Experiment gives unstrained SiC (3C, F-43m) a smallest direct gap of 6.0 eV (298 K). 4H-SiC [P63mc] (+0.8% uniaxial strain along [11-20]) was studied in GLLB-SC, where its calculated E_g^dir equals 4.694 eV.

Ge-III (+1.5% isotropic strain within the (001) plane) was studied in N12-SX, where its calculated E_g^dir equals 0.844 eV.